First-principles data

Q: What does r²SCAN give for CoGa4Al in I4/mcm?
A: The density ρ is 6.58 g/cm^3, the signed distance to the hull of all other phases (positive above) is 36 meV atom⁻¹, the atomization energy per atom is 3.42 eV per atom and the DOS(EF) is 0.38 per eV per atom.

Q: What does optB86b-vdW give for Ag3RuS8 in P2/m, monoclinic?
A: The density ρ is 4.99 g/cm^3, the signed distance to the hull of all other phases (positive above) is 33 meV atom⁻¹ and the DOS(EF) is 0.34 per eV per atom.

Q: What does r²SCAN give for ZrMn4Si2 in P42/mnm, tetragonal?
A: The density ρ is 6.14 g/cm^3, the signed distance to the hull of all other phases (positive above) is 39 meV atom⁻¹, the atomization energy per atom is 4.44 eV per atom and the DOS(EF) is 0.49 per eV per atom.

Q: What does r²SCAN give for CoRu2 in R-3m, rhombohedral?
A: The density ρ is 11.31 g/cm^3, the signed distance to the hull of all other phases (positive above) is 83 meV atom⁻¹, the atomization energy per atom is 5.69 eV per atom and the DOS(EF) is 0.84 per eV per atom.

Task: estimate the r2SCAN+U+rVV10 result for CuCoO(AsO4) in C2/m.
Answer: density ρ 4.75 g/cm^3 and signed distance to the hull of all other phases (positive above) 95 meV atom⁻¹

Task: estimate the r²SCAN result for MnPdGa in I4mm, tetragonal.
Answer: density ρ 8.54 g/cm^3, atomization energy per atom 3.83 eV per atom and DOS(EF) 0.262 per eV per atom

Q: What does r²SCAN give for YTaN in Pmmn (no spin)?
A: The density ρ is 9.76 g/cm^3, the atomization energy per atom is 6.83 eV per atom and the DOS(EF) is 0.446 per eV per atom.

Q: What does r2SCAN+rVV10 give for AgNbSiS4 in Pnma, orthorhombic?
A: The density ρ is 4.38 g/cm^3, the signed distance to the hull of all other phases (positive above) is 117 meV atom⁻¹ and the atomization energy per atom is 4.61 eV per atom.

In experiments on Si3N4 (phase not stated), the density is 3.184 g/cm³. In experiments on Si3N4 (α, P31c), the cohesive energy is 3993.2 kJ/mol.
Task: estimate the r²SCAN result for Si3N4 in I-42m.
Answer: density ρ 3.30 g/cm^3, signed distance to the hull of all other phases (positive above) 183 meV atom⁻¹ and atomization energy per atom 5.84 eV per atom

Q: What does r²SCAN give for NiTi5P2S4 in Pmma, orthorhombic?
A: The density ρ is 4.27 g/cm^3, the signed distance to the hull of all other phases (positive above) is 83 meV atom⁻¹, the atomization energy per atom is 5.26 eV per atom and the DOS(EF) is 0.52 per eV per atom.

Measurements on NiB (Cmcm) find a density of 7.17 g/cm³ (orthorhombic, theoretical density from lattice).
Q: What does r2SCAN+rVV10 give for NiB in Cmcm, orthorhombic?
A: The density ρ is 7.35 g/cm^3, the atomization energy per atom is 5.86 eV per atom and the DOS(EF) is 0.258 per eV per atom.

Task: estimate the r²SCAN result for Sc2GaO4 in C2/c, monoclinic.
Answer: density ρ 4.01 g/cm^3, signed distance to the hull of all other phases (positive above) 106 meV atom⁻¹ and atomization energy per atom 6.33 eV per atom

Q: What does r2SCAN+U give for FeRhO3 in R-3, rhombohedral?
A: The density ρ is 6.57 g/cm^3.

Q: What does r²SCAN give for Ba2MgIrO6 in P63mc?
A: The density ρ is 7.05 g/cm^3, the signed distance to the hull of all other phases (positive above) is 35 meV atom⁻¹ and the atomization energy per atom is 5.27 eV per atom.

Q: What does r²SCAN give for RuCu3Si3 in P1?
A: The density ρ is 6.96 g/cm^3, the signed distance to the hull of all other phases (positive above) is 78 meV atom⁻¹ and the atomization energy per atom is 4.78 eV per atom.

Q: What does r2SCAN+U give for Ag2Fe2ZrO5 in P-1?
A: The density ρ is 6.54 g/cm^3, the signed distance to the hull of all other phases (positive above) is 134 meV atom⁻¹ and the DOS(EF) is 0.05 per eV per atom.

Q: What does r2SCAN+rVV10 give for Cu4(SO4)Se in P21/m, monoclinic?
A: The density ρ is 5.47 g/cm^3, the signed distance to the hull of all other phases (positive above) is 36 meV atom⁻¹ and the atomization energy per atom is 4.14 eV per atom.

Q: What does r²SCAN give for GaNb3N6 in Amm2, orthorhombic?
A: The density ρ is 5.48 g/cm^3, the signed distance to the hull of all other phases (positive above) is 213 meV atom⁻¹ and the atomization energy per atom is 5.86 eV per atom.

Q: What does r²SCAN give for Mg2MnWN4 in Pmn21, orthorhombic?
A: The density ρ is 5.54 g/cm^3, the signed distance to the hull of all other phases (positive above) is 50 meV atom⁻¹ and the atomization energy per atom is 5.14 eV per atom.

Q: What does r2SCAN+rVV10 give for ordered BaHf0.5Ti0.5S3 in P21/c, monoclinic?
A: The density ρ is 4.95 g/cm^3, the signed distance to the hull of all other phases (positive above) is 26 meV atom⁻¹ and the atomization energy per atom is 5.50 eV per atom.

Experimentally, CuO (C2/c) has a density of 6.5 g/cm³ (298 K).
Q: What does r2SCAN+U+rVV10 give for CuO in P42/mmc, tetragonal?
A: The density ρ is 6.18 g/cm^3 and the signed distance to the hull of all other phases (positive above) is 14 meV atom⁻¹.

Q: What does r²SCAN give for KAl2SbO6 in Cmcm?
A: The density ρ is 3.60 g/cm^3, the signed distance to the hull of all other phases (positive above) is 55 meV atom⁻¹ and the atomization energy per atom is 5.25 eV per atom.

Q: What does r²SCAN give for Ba5Nb5O14 in P2/m?
A: The density ρ is 6.63 g/cm^3, the signed distance to the hull of all other phases (positive above) is 69 meV atom⁻¹, the atomization energy per atom is 6.39 eV per atom and the DOS(EF) is 0.26 per eV per atom.

Q: What does r²SCAN give for Y5C3P in P63/mmc, hexagonal?
A: The density ρ is 4.27 g/cm^3, the signed distance to the hull of all other phases (positive above) is 227 meV atom⁻¹, the atomization energy per atom is 5.74 eV per atom and the DOS(EF) is 0.37 per eV per atom.